First-principles data

According to HSEsol, Hf8Co4Sn3Sb (Cm) has an electronic density of states near the Fermi level (within about 0.4 eV) of 0.510 states/eV per atom.

According to r2SCAN, I substituting for Te (site 3 of 6) in a sheet of SnSb3Te6 (1 in 12) (remark: doubtful) has an electronic density of states near the Fermi level (within about 0.4 eV) of 0.330 states/eV per atom.

According to r2SCAN+SOC, the point defect Ga_Zn in Al2Zn2MgBa (P-3m1) (1 out of 8) (remark: doubtful: it includes the strain energy of another functional's geometry) has a substitution energy of -0.2 eV.

According to r2SCAN, the rock-salt BiGd(001) surface (slab thickness = 15.7 Å) has a work function φ of 4.0 eV.

At the TM level, Co2AlSi2 (P-3m1) shows an electronic density of states near the Fermi level (within about 0.4 eV) of 0.339 states/eV per atom.

At the LDA level, the (100) surface of Zn2NBr (Pna21) (15.5 Å film) shows a valence band maximum below the vacuum level of 6.0 eV.

According to MS-B86bl, the FeZr3(110) surface (P4/mmm) (slab thickness = 9.0 Å) (remark: doubtful) has a work function φ of 3.7 eV.

At the r2SCAN level, the point defect Al_Ga (q = 0) in Al2GaCr (I4/mmm) (32-atom simulation cell) shows an electronic density of states near the Fermi level (within about 0.4 eV) of 0.269 states/eV per atom, a total magnetic moment per cell of 0.059 μB and a maximum site-projected spin moment of 2.810 μB.

According to GLLB-SC, a free-standing 2D crystal of CdGeBr4 (C2/m) (1-layer-thick film) has a computed E_g of 4.2 eV.

At the PBEsol level, the point defect Li_Cu (4-fold site) in ZnCu5O8 (I-4m2) (1 out of 10) shows an electronic density of states near the Fermi level (within about 0.4 eV) of 0.644 states/eV per atom, a degree of spin polarisation around E_F of 25.40 %, a total magnetic moment per cell of 12.07 μB and a maximum site-projected spin moment of 0.718 μB.

At the PBEsol level, the point defect P_S in Hf4SeS (P-6m2) (1 out of 4) shows an electronic density of states near the Fermi level (within about 0.4 eV) of 0.377 states/eV per atom.

At the r2SCAN level, the point defect In_Pt (q = 0) (site 3 of 3) in In2Pt8P (P4/mmm) (33-atom simulation cell) shows a maximum displacement of a host atom from its unrelaxed position of 0.231 angstrom.

At the r2SCAN level, Sn3In8 (C2/m) shows a minimum nearest-neighbour distance of 3.268 angstrom.

According to r2SCAN+SOC, the AlMo2WN4(11-20) surface (P3m1) (slab thickness = 4.4 Å) (remark: doubtful: it includes the strain energy of another functional's geometry) has an E_surf of 1.5 J/m^2.

At the r2SCAN level, the point defect v_O (q = 0) (site 3 of 4) in V2AgScO7 (C2) (33-site supercell, all Δμ = 0 relative to the elemental phases) shows a defect formation enthalpy ΔH_f of 4.4 eV.

At the LDA level, Al3CuAg2W2 (P4mm) shows an electronic density of states near the Fermi level (within about 0.4 eV) of 0.607 states/eV per atom.

According to optB88-vdW, a neutral As vacancy (site 2 of 2) in La8As4PSe3 (R-3m) (32-atom cell) has an electronic density of states near the Fermi level (within about 0.4 eV) of 0.489 states/eV per atom.

At the r2SCAN level, W substituting for Ti (site 1 of 3) in NbTi5C6 (P-3m1) (1 in 20) shows an electronic density of states near the Fermi level (within about 0.4 eV) of 0.239 states/eV per atom.

According to HSE12, the SrO2(100) surface (Cmcm) (slab thickness = 5.2 Å) (remark: doubtful: it includes the strain energy of another functional's geometry) has an E_surf of 0.4 J/m^2.

According to PBEsol, the AgY2Mg(110) surface (P4/mmm) (slab thickness = 5.2 Å) has an electronic density of states near the Fermi level (within about 0.2 eV) of 1.260 states/eV per atom.

At the HSE06 level, the Cd4MgSe5(010) surface (Cm) (slab thickness = 6.4 Å) shows a valence band maximum below the vacuum level of 6.3 eV.

At the LDA level, V substituting for Cd in CdHg2SeTe2 (I-4m2) (1 in 5) (remark: doubtful: the moment doesn't fit the electron count, so bands are partly filled on this k-mesh) shows a computed E_gap (HOMO-LUMO) of 0.000 eV.

According to SevenNet-l3i5 (machine-learned potential), the PtCaP(11-20) surface (P6_3/mmc) (slab thickness = 8.0 Å) has an E_surf of 0.8 J/m^2.

At the r2SCAN level, La substituting for Sr (site 1 of 2) in Sr3Fe2CoO9 (P-3m1) (1 in 9) shows a cell length a of 5.395 angstrom, a lattice constant c of 6.611 angstrom, a mean distance between the dopant and its 12 nearest neighbours of 2.657 angstrom and a relative change in volume per atom of 0.444 %.

According to RS-DDH+SOC, SnSrGeO5 (C2/c) has a computed largest energy gap near the Fermi level of 5.433 eV and a computed E_gap (HOMO-LUMO) of 5.433 eV.

According to r2SCAN+D3(BJ)-ATM, GaMo4Se8 (I-4m2) has a maximum site-projected spin moment of 0.208 μB.

According to WC, O substituting for F in Li2TiF6 (P-31m) (16.7% O) has a total magnetic moment per cell of 1 μB and a maximum site-projected spin moment of 0.510 μB.

According to GW (G0W0@r2SCAN), Ga5AlIn2Te4S4 (Cm) has a computed E_g of 0.8 eV.

At the r2SCAN level, Ga4Pd3IrCa2 (P-4m2) shows a cell length a of 4.255 angstrom and a lattice constant c of 10.26 angstrom.

According to SevenNet-l3i5+D3(BJ) (machine-learned potential), the point defect V_Ti (q = 0) in TiYNO2 (I2_12_12_1) (40-site supercell, all Δμ = 0 relative to the elemental phases) has a defect formation enthalpy ΔH_f of 7.2 eV.

According to BLYP, the ZnCu2AuY4(10-10) surface (R-3m) (slab thickness = 4.3 Å) has a work function φ of 1.9 eV.

According to HSE06, the Cu4Pt(110) surface (I4/mmm) (slab thickness = 3.9 Å) has a computed E_g of 0.0 eV.